Calculated properties

the reaction Ru(CH2)Cp(CO)2* → RuCp(CO)2* + CH2* on Ru(0001) | r2SCAN+rVV10//rev-vdW-DF2 (remark: this method puts whole depositions too far uphill) | reaction energy (each species adsorbed separately) -0.79 eV